Calculated properties

With vdW-DF-cx, we obtain for Bi at the Se position (Bi_Se) (site 1 of 2) in a sheet of Zr3S2Se4 (1/12 substitution) (remark: doubtful) a WF of 5.26 eV.

With optB88-vdW, we obtain for PdPtCa2(110) surface (Fm-3m) (7.3 Å thick film) a WF of 3.48 eV.

Calculations on MoTa6(10-10) surface (R-3) (10.5 Å thick film) with DFT (PBEsol) yield a WF of 4.42 eV.

Calculations on the (100) surface of YAu2Al2 (I4/mmm) (6.1 Å film) with HSE06 hybrid DFT yield a WF of 3.99 eV.

With r2SCAN meta-GGA, we obtain for Ga2Rh3V(110) surface (P4/mmm) (4.0 Å thick film) a WF of 4.65 eV.

With DFT (PBEsol), we obtain for Pd4Pt4Mg(100) surface (I4/mmm) (8.3 Å thick film) a WF of 5.05 eV.

Calculations on CoTi2(100) surface (I4/mcm) (5.8 Å thick film) with r²SCAN+rVV10 yield a WF of 3.15 eV.

Calculations on a 2D sheet of Nb2NiS4Se2 (C2/m) (thickness 1 layer) with DFT (PBEsol) yield a WF of 5.40 eV.

Calculations on PtCs3O4(100) surface (I4/mmm) (16.8 Å thick film) with HSE06 hybrid DFT yield a WF of 4.55 eV.

With r2SCAN meta-GGA, we obtain for Al2Pt8Rh(001) surface (C2/m) (11.8 Å thick film) a WF of 4.81 eV.

With r2SCAN meta-GGA, we obtain for Ni2Ti3Zr2(010) surface (C2/m) (9.7 Å thick film) a WF of 3.79 eV.

Calculations on AlNi4Fe(100) surface (C2/m) (15.2 Å thick film) with DFT (PBEsol) yield a WF of 4.63 eV.